First-principles data

Compound; Symmetry; Theory; Density of states within about 0.2 eV of the Fermi level [states/eV per atom]
RuNb2; P4/mmm; PBEsol; 0.899